DFT results

Ge3Si in I-42d, (110) surface, 4.0 Å film, hydrogen-capped by r²SCAN+D3(BJ) → ionization potential (IP) 5.04 eV
BaPb3 in R-3m, No. 166 by DFT-r2SCAN → D(E) averaged from about 0.4 eV below to about 0.4 eV above E_F 0.483 states/eV per atom
Sc8SeS5 in Immm by MACE-MPA-0 (machine-learned potential) → polycrystalline transverse sound velocity 3.536 km s⁻¹, elastic Debye temperature θ_D 435.2 K
Zn2Hg2S3Se in Pm by DFT-HSE06 → computed band gap E_g 1.14 eV
C2HfTi, thin (100)-oriented layer, about 10 Å thick ({110} on the underlying cubic axes), with Cr for the outermost Ti by DFT-HSE06 → electron work function 3.87 eV
Ag2SiTe3(010) slab in Cmc21, No. 36, 11.4 Å film by HSE12s → ionization potential (IP) 5.58 eV
Ni4SnU in F-43m, No. 216, neutral point defect Ni_Sn, 24-atom cell by DFT-r2SCAN (remark: doubtful) → net magnetic moment of the simulation cell (spin only) 7.334 Bohr magnetons
PSn3Zr5 in P63/mcm, No. 193, point defect Sb_Sn, 1 in 12 by DFT-r2SCAN → unit-cell parameter a 8.595 Å, lattice constant c 5.948 Å, average distance from the impurity site to the 13 nearest atoms 3.228 Å, relative change in volume per atom -0.195 %
Li2NiO3(010) slab in C2/m, No. 12, 4.2 Å film by DFT-r2SCAN → net spin moment 0.67 μB per atom
Lu2ZrO5 in Cmcm, (001) surface, 5.4 Å film by DFT-PBEsol → surface energy γ 1.49 J/m2
MoS3SeW, 2D sheet by DFT-r2SCAN (remark: doubtful) → ionization potential (IP) 6.08 eV
2H-tungsten ditelluride by DFT (LDA) → computed direct band gap 0.949 eV
Bi3Sr2 in C2/m, No. 12, point defect Ge_Bi (9-fold site), 1 in 15 by DFT-PBEsol → energy of substitution 0.50 eV
AlFeIrMn in R3m, No. 160, point defect Zn_Ir, 1 in 8 by DFT-PBEsol (remark: doubtful) → unit-cell parameter a 4.113 Å, lattice constant c 10.08 Å, average distance from the impurity site to the 8 nearest atoms 2.500 Å, relative change in volume per atom -0.246 %
NbW2Mo4 in I4mm by DFT-HSE06 → D(E) averaged from about 0.2 eV below to about 0.2 eV above E_F 0.311 states/eV per atom
CaPd6Ta in P4/mmm, No. 123, neutral point defect V_Ta, 32-atom cell by DFT-PBEsol (remark: doubtful) → D(E) averaged from about 0.4 eV below to about 0.4 eV above E_F 0.719 states/eV per atom
Co3Ru5(11-20) slab in P3m1, No. 156, 4.0 Å film by DFT-r2SCAN (remark: doubtful) → electron work function 4.33 eV
AlCu2Ti(10-10) slab in P63/mmc, No. 194, 3.5 Å film by optPBE-vdW → D(E) averaged from about 0.2 eV below to about 0.2 eV above E_F 1.188 states/eV per atom
HfS6Se2Sn3 in Pm, No. 6, neutral point defect V_Sn (next to 2 S and 4 Se), 24-atom cell, from the pure elements by PET-OMat-S+D3(BJ) (machine-learned potential) → ΔE_f 3.52 eV
BaCaSb(001) slab in P4/nmm, No. 129, 17.6 Å film by r²SCAN+SOC → surface energy γ 0.28 J/m2
β-beryllium oxide, point defect Si_Be, 1 in 16 by SOGGA11 → energy of substitution 5.91 eV
CdSSeZn in R3m, No. 160, neutral point defect V_S (site 3 of 4), 48-atom cell, from the pure elements by DFT-HSE06 (remark: doubtful: it includes the strain energy of another functional's geometry) → ΔE_f 2.58 eV
A15 AlMo3 in Pm-3n, No. 223, point defect Re_Mo, 1 in 24 by MS0 → D(E) averaged from about 0.4 eV below to about 0.4 eV above E_F 0.449 states/eV per atom
Br2Cl4Cs2Sn in I4/mmm, No. 139 by DFT-PBEsol → computed direct band gap 1.959 eV
Ag4Cu3Ni2 in C2/m, No. 12 by EAM (force field) → G_H 24.07 GPa, Young's modulus E in the Hill approximation 67.44 GPa, largest normal-mode wavenumber at the simulation cell's Brillouin-zone center 253.6 1/cm, alloy formation enthalpy from the C2/m parent compounds Ag4Cu5 and Ag4Ni5 19.17 meV per atom, Hill-averaged Poisson ratio 0.401, polycrystalline longitudinal elastic wave velocity v_l 3.933 km s⁻¹
LaAuGa5 in P4/mmm, neutral La-on-Ga antisite (12-fold site), 28-atom cell, from the pure elements by DFT-HSE06 (remark: doubtful: it includes the strain energy of another functional's geometry) → ΔE_f -1.71 eV
YNi2Ga in P63/mmc, neutral Ni-on-Y antisite, 32-atom cell, from the pure elements by r²SCAN+rVV10 → ΔE_f 3.47 eV
Y2CoPtC in P4/mmm, Ni substituting for Co, 1 in 6 by MACE-MPA-0 (machine-learned potential) → energy of substitution -0.10 eV
GaN4Sc3 in P-43m, No. 215 by DFT-PBEsol → computed band gap E_g 1.94 eV
Al2SiZr(100) slab in I4/mmm, No. 139, 7.7 Å film by DFT-r2SCAN → D(E) averaged from about 0.2 eV below to about 0.2 eV above E_F 0.379 states/eV per atom
C3Ti2Zr2(001) slab in C2/m, No. 12, 5.3 Å film by DFT-PBEsol → computed band gap E_g 0.00 eV
B2CrIr5Sc2 in P4/mbm, No. 127, point defect Ga_B, 1 in 8 by DFT-PBEsol → D(E) averaged from about 0.4 eV below to about 0.4 eV above E_F 0.535 states/eV per atom, spin polarization near E_F 48.77 %, net magnetic moment of the simulation cell (spin only) 9.107 Bohr magnetons, highest spin moment of any atom 2.263 Bohr magnetons